First-principles data

Task: estimate the harmonic transition-state theory on rev-vdW-DF2 result for the reaction Mo((CH3)3CN)2(N(CH3)2)2* → Mo((CH3)3CN)2(CH3NCH2)(N(CH3)2)* + H* on Si-terminated tetragonal MoSi2(112) precovered with 4.8 Cl per nm² (1.65 nm² of surface per periodic cell) (remark: this method missed its lab check on clean surfaces' barriers; the surface itself rearranges; the layer rearranges into a higher form than its reference, and a lower one may exist; may be too fast, as any rise to the separated fragments isn't counted).
Answer: log₁₀ of the forward rate constant kf (s⁻¹) at 200 °C -4.4, log₁₀ of the forward rate constant kf (s⁻¹) at 300 °C -1.8 and log₁₀ of the forward rate constant kf (s⁻¹) at 400 °C 0.1

Q: What does harmonic transition-state theory on rev-vdW-DF2 give for the reaction RhCp(CO)* → Rh(Cp)* + CO* on Rh(100) (remark: this method missed its lab check on barriers; a ligand is bound by another atom than usual; an adsorbate's ring lies on the surface, and has nearly left its metal)?
A: The log₁₀ of the forward rate constant kf (s⁻¹) at 200 °C is 11.9, the log₁₀ of the forward rate constant kf (s⁻¹) at 300 °C is 12.1 and the log₁₀ of the forward rate constant kf (s⁻¹) at 400 °C is 12.2.

Task: estimate the harmonic transition-state theory on RPBE//rev-vdW-DF2 result for the reaction CH3CH2I* → CH2CH2I* + H* on Ru(0001) precovered with 3.1 Me-amd per nm² (1.59 nm² cell, Me-amd: N,N'-dimethylacetamidinate) (remark: only an estimate, as no saddle converged; may be too fast, as any rise to the separated fragments isn't counted; a reactant or product has no intact minimum; further bonds break past the saddle; the reactant is unbound in this method, so this means little).
Answer: log₁₀ of the forward rate constant kf (s⁻¹) at 200 °C 1.4, log₁₀ of the forward rate constant kf (s⁻¹) at 300 °C 3.3 and log₁₀ of the forward rate constant kf (s⁻¹) at 400 °C 4.7

Q: What does harmonic transition-state theory on rev-vdW-DF2 give for CH3CH2OH* dissociation to CH2CH2OH* + H* on O/Mo(110) with 10.7 O atoms/nm² (1.12 nm² of surface per periodic cell) (remark: this method missed its lab check on clean surfaces' barriers; the layer has a lower arrangement that the search missed; the layer rearranges into a higher form than its reference, and a lower one may exist)?
A: The log₁₀ of the forward rate constant kf (s⁻¹) at 200 °C is 2.7, the log₁₀ of the forward rate constant kf (s⁻¹) at 300 °C is 4.3 and the log₁₀ of the forward rate constant kf (s⁻¹) at 400 °C is 5.4.

Task: estimate the harmonic transition-state theory on optB88-vdW//rev-vdW-DF2 result for CHCHCCH(ads) → C2H2(ads) + CHC(ads) on NiAl(100) with Al termination (remark: the same calculation in rev-vdW-DF2 missed its lab check on barriers).
Answer: log₁₀ of the forward rate constant kf (s⁻¹) at 200 °C -3.7, log₁₀ of the forward rate constant kf (s⁻¹) at 300 °C -0.7, log₁₀ of the forward rate constant kf (s⁻¹) at 400 °C 1.4 and log₁₀(k_−1/s⁻¹), reverse step, per site with θ = 1 for each reacting adsorbate, T = 300 °C -0.5

Task: estimate the harmonic transition-state theory on optB88-vdW//rev-vdW-DF2 result for the reaction SiClF2* → SiClF* + F* on Si-terminated ZrSi2(021) (axes c < a < b) (remark: the same calculation in rev-vdW-DF2 missed its lab check on barriers).
Answer: log₁₀ of the forward rate constant kf (s⁻¹) at 200 °C 2.2, log₁₀ of the forward rate constant kf (s⁻¹) at 300 °C 4.0, log₁₀ of the forward rate constant kf (s⁻¹) at 400 °C 5.2 and log₁₀(k_−1/s⁻¹), reverse step, per site with θ = 1 for each reacting adsorbate, T = 300 °C 3.9

Q: What does harmonic transition-state theory on rev-vdW-DF2 give for the conversion of adsorbed HCOOH to adsorbed HCOO plus adsorbed hydrogen on Ir(211) covered beforehand by 1.6 hfac per nm² (1.82 nm² cell, hfac: hexafluoroacetylacetonate) (remark: this method missed its lab check on clean surfaces' barriers)?
A: The log₁₀ of the forward rate constant kf (s⁻¹) at 200 °C is 10.1, the log₁₀ of the forward rate constant kf (s⁻¹) at 300 °C is 10.6, the log₁₀ of the forward rate constant kf (s⁻¹) at 400 °C is 10.9 and the log₁₀(k_−1/s⁻¹), reverse step, per site with θ = 1 for each reacting adsorbate, T = 300 °C is 2.9.

Task: estimate the harmonic transition-state theory on r²SCAN+rVV10//rev-vdW-DF2 result for the reaction ScBr3* + Al* → ScBr2* + AlBr* on Al/Sc-terminated Al3Sc(111) precovered with 16.4 Al per nm² (1.16 nm² of surface per periodic cell) (remark: the same calculation in rev-vdW-DF2 missed its lab check on clean surfaces' barriers; the surface itself rearranges; the layer rearranges into a lower form than its reference; an adsorbed state may be short-lived; may be too fast, as any rise to the separated fragments isn't counted).
Answer: log10 of the forward rate constant in site⁻¹ s⁻¹ at 200 °C and unit coverages 5.0, log10 of the forward rate constant in site⁻¹ s⁻¹ at 300 °C and unit coverages 6.3 and log10 of the forward rate constant in site⁻¹ s⁻¹ at 400 °C and unit coverages 7.2

Q: What does harmonic transition-state theory on optB88-vdW//rev-vdW-DF2 give for Ti(CH3)Cl2* → TiCl2* + CH3* on Si/Ti-terminated Ti5Si3(0001) (remark: the same calculation in rev-vdW-DF2 missed its lab check on barriers; the program warned about an electronic state)?
A: The log₁₀ of the forward rate constant kf (s⁻¹) at 200 °C is 5.6, the log₁₀ of the forward rate constant kf (s⁻¹) at 300 °C is 6.8, the log₁₀ of the forward rate constant kf (s⁻¹) at 400 °C is 7.6 and the log₁₀(k_−1/s⁻¹), reverse step, per site with θ = 1 for each reacting adsorbate, T = 300 °C is 2.6.

Task: estimate the harmonic transition-state theory on rev-vdW-DF2 result for the reaction HI* → H* + I* on Al/Cu-terminated η2-CuAl(001) (axes b < c < a) (remark: this method missed its lab check on barriers; the saddle is mainly another motion than the bond's breaking).
Answer: log₁₀ of the forward rate constant kf (s⁻¹) at 200 °C 11.9, log₁₀ of the forward rate constant kf (s⁻¹) at 300 °C 12.0, log₁₀ of the forward rate constant kf (s⁻¹) at 400 °C 12.1, log₁₀(k_−1/s⁻¹), reverse step, per site with θ = 1 for each reacting adsorbate, T = 300 °C -2.6 and log10 of the reaction probability per gas-surface collision at 300 °C -0.1

Q: What does harmonic transition-state theory on r²SCAN+rVV10//rev-vdW-DF2 give for the reaction Co(acac)3* → Co(CH3C(O)CHC(CH2)O)(acac)2* + H* on Si-terminated CoSi2(111) precovered with 6.1 H per nm² (1.49 nm² cell, acac: acetylacetonate) (remark: the same calculation in rev-vdW-DF2 missed its lab check on clean surfaces' barriers; may be too fast, as any rise to the separated fragments isn't counted)?
A: The log₁₀ of the forward rate constant kf (s⁻¹) at 200 °C is 6.7, the log₁₀ of the forward rate constant kf (s⁻¹) at 300 °C is 8.1 and the log₁₀ of the forward rate constant kf (s⁻¹) at 400 °C is 9.2.

Task: estimate the harmonic transition-state theory on rev-vdW-DF2 result for RuCl4* + AlH3* -> AlH3Cl* + RuCl3* on Al/Ru-terminated RuAl (110) (remark: this method missed its lab check on barriers; only an estimate, as no saddle converged; further bonds break past the saddle).
Answer: log10 of the forward rate constant in site⁻¹ s⁻¹ at 200 °C and unit coverages 2.5, log10 of the forward rate constant in site⁻¹ s⁻¹ at 300 °C and unit coverages 4.3, log10 of the forward rate constant in site⁻¹ s⁻¹ at 400 °C and unit coverages 5.6 and log₁₀(k_−1/s⁻¹), reverse step, per site with θ = 1 for each reacting adsorbate, T = 300 °C 9.4

Task: estimate the harmonic transition-state theory on RPBE//rev-vdW-DF2 result for the reaction TiCpCl3* → TiCpCl2* + Cl* on Si-terminated C54-TiSi2(111) precovered with 7.3 CH3 per nm² (1.36 nm² of surface per periodic cell) (remark: the surface itself rearranges; the layer rearranges into a lower form than its reference; the barrier may be too high, as the path starts above the reactants' lowest state; counts from the reactant's rearranged layer; the top may be too high, as its layer is in a higher form than the reactant's; may include a further rebuilding of the surface; may be too fast, as any rise to the separated fragments isn't counted; the reactant is unbound in this method, so this means little).
Answer: log₁₀ of the forward rate constant kf (s⁻¹) at 200 °C -10.0, log₁₀ of the forward rate constant kf (s⁻¹) at 300 °C -6.1 and log₁₀ of the forward rate constant kf (s⁻¹) at 400 °C -3.4

Task: estimate the harmonic transition-state theory on r²SCAN+rVV10//rev-vdW-DF2 result for SiH3Cl* dissociation to SiH3* + Cl* over Si-terminated HfSi(210) (lattice constants b < c < a) (remark: the same calculation in rev-vdW-DF2 missed its lab check on barriers; it probably has a faster way to split).
Answer: log₁₀ of the forward rate constant kf (s⁻¹) at 200 °C 12.4, log₁₀ of the forward rate constant kf (s⁻¹) at 300 °C 12.5, log₁₀ of the forward rate constant kf (s⁻¹) at 400 °C 12.5, log₁₀(k_−1/s⁻¹), reverse step, per site with θ = 1 for each reacting adsorbate, T = 300 °C 7.9 and log10 of the reaction probability per gas-surface collision at 300 °C 0.0

Task: estimate the harmonic transition-state theory on rev-vdW-DF2 result for the reaction SiClI* → SiI* + Cl* on Ni/Si-terminated NiSi(010) (axes b < a < c) (remark: this method missed its lab check on barriers).
Answer: log₁₀ of the forward rate constant kf (s⁻¹) at 200 °C 6.1, log₁₀ of the forward rate constant kf (s⁻¹) at 300 °C 7.3, log₁₀ of the forward rate constant kf (s⁻¹) at 400 °C 8.1 and log₁₀(k_−1/s⁻¹), reverse step, per site with θ = 1 for each reacting adsorbate, T = 300 °C 5.7

Q: What does harmonic transition-state theory on r²SCAN+rVV10//rev-vdW-DF2 give for the reaction CH3N(CH2)CH2CH2N* → CH2N(CH2)CH2CH2N* + H* on Al-terminated Ni2Al3(10-11) (remark: the same calculation in rev-vdW-DF2 missed its lab check on barriers)?
A: The log₁₀ of the forward rate constant kf (s⁻¹) at 200 °C is -3.6, the log₁₀ of the forward rate constant kf (s⁻¹) at 300 °C is -0.8, the log₁₀ of the forward rate constant kf (s⁻¹) at 400 °C is 1.3 and the log₁₀(k_−1/s⁻¹), reverse step, per site with θ = 1 for each reacting adsorbate, T = 300 °C is -3.4.

Task: estimate the harmonic transition-state theory on optB88-vdW//rev-vdW-DF2 result for the reaction CuCl* + H* → Cu* + HCl* on Al-terminated θ-CuAl2(001) precovered with 19.2 H per nm² (1.46 nm² of surface per periodic cell) (remark: the same calculation in rev-vdW-DF2 missed its lab check on clean surfaces' barriers; the surface itself rearranges; the layer rearranges into a higher form than its reference, and a lower one may exist).
Answer: log10 of the forward rate constant in site⁻¹ s⁻¹ at 200 °C and unit coverages -11.7, log10 of the forward rate constant in site⁻¹ s⁻¹ at 300 °C and unit coverages -7.3, log10 of the forward rate constant in site⁻¹ s⁻¹ at 400 °C and unit coverages -4.2 and log₁₀(k_−1/s⁻¹), reverse step, per site with θ = 1 for each reacting adsorbate, T = 300 °C 4.2

Q: What does harmonic transition-state theory on r²SCAN+rVV10//rev-vdW-DF2 give for the reaction Si2Cl6* → 2 SiCl3* on Si-terminated PtSi(011) (axes b < a < c) precovered with 17.7 Pt per nm² (1.58 nm² of surface per periodic cell) (remark: the same calculation in rev-vdW-DF2 missed its lab check on clean surfaces' barriers; a lower path, on which other bonds change too, may exist; only an estimate, as no saddle converged; may be too fast, as any rise to the separated fragments isn't counted)?
A: The log₁₀ of the forward rate constant kf (s⁻¹) at 200 °C is 6.1, the log₁₀ of the forward rate constant kf (s⁻¹) at 300 °C is 7.4, the log₁₀ of the forward rate constant kf (s⁻¹) at 400 °C is 8.2 and the log10 of the reaction probability per gas-surface collision at 300 °C is -1.1.

Q: What does harmonic transition-state theory on r²SCAN+rVV10//rev-vdW-DF2 give for the reaction AlCpI2* → AlCpI* + I* on Al/Ir-terminated IrAl(110) (remark: the same calculation in rev-vdW-DF2 missed its lab check on barriers; an adsorbate's ring lies on the surface, and has nearly left its metal; no saddle was found on the path)?
A: The log₁₀ of the forward rate constant kf (s⁻¹) at 200 °C is 10.1, the log₁₀ of the forward rate constant kf (s⁻¹) at 300 °C is 10.8, the log₁₀ of the forward rate constant kf (s⁻¹) at 400 °C is 11.2 and the log₁₀(k_−1/s⁻¹), reverse step, per site with θ = 1 for each reacting adsorbate, T = 300 °C is 6.0.

Task: estimate the harmonic transition-state theory on RPBE//rev-vdW-DF2 result for Mo(PF3)6(ads) → Mo(PF3)5(ads) + PF3(ads) on Mo5Si3(110) with Si termination (remark: the reactant is unbound in this method, so this means little).
Answer: log₁₀ of the forward rate constant kf (s⁻¹) at 200 °C -3.6, log₁₀ of the forward rate constant kf (s⁻¹) at 300 °C -0.6 and log₁₀ of the forward rate constant kf (s⁻¹) at 400 °C 1.4

Q: What does harmonic transition-state theory on r²SCAN+rVV10//rev-vdW-DF2 give for the reaction HfH(NH2)CpCl2* → HfH(NH2)Cl2* + (Cp)* on Hf/N-terminated HfN(100) (remark: the same calculation in rev-vdW-DF2 missed its lab check on barriers)?
A: The log₁₀ of the forward rate constant kf (s⁻¹) at 200 °C is 4.3, the log₁₀ of the forward rate constant kf (s⁻¹) at 300 °C is 5.8, the log₁₀ of the forward rate constant kf (s⁻¹) at 400 °C is 6.8 and the log₁₀(k_−1/s⁻¹), reverse step, per site with θ = 1 for each reacting adsorbate, T = 300 °C is 1.5.

Q: What does harmonic transition-state theory on rev-vdW-DF2 give for Al(CH3CH(CH2)CH3)2* + ZrF4* → Al(CH3CH(CH2)CH3)2F* + ZrF3* on Al-terminated D0_23 ZrAl3(110) (remark: this method missed its lab check on barriers; the saddle has no imaginary mode on a rigid slab)?
A: The log10 of the forward rate constant in site⁻¹ s⁻¹ at 200 °C and unit coverages is 3.5, the log10 of the forward rate constant in site⁻¹ s⁻¹ at 300 °C and unit coverages is 5.3, the log10 of the forward rate constant in site⁻¹ s⁻¹ at 400 °C and unit coverages is 6.6 and the log₁₀(k_−1/s⁻¹), reverse step, per site with θ = 1 for each reacting adsorbate, T = 300 °C is 10.0.

Q: What does harmonic transition-state theory on RPBE//rev-vdW-DF2 give for the decomposition of SiHI2* to SiI2* + H* over silicon-terminated Mo3Si(110) with preadsorbed oxygen (5.9 atoms/nm²) (1.35 nm² of surface per periodic cell) (remark: the layer rearranges into a higher form than its reference, and a lower one may exist)?
A: The log₁₀ of the forward rate constant kf (s⁻¹) at 200 °C is 5.3, the log₁₀ of the forward rate constant kf (s⁻¹) at 300 °C is 6.7 and the log₁₀ of the forward rate constant kf (s⁻¹) at 400 °C is 7.6.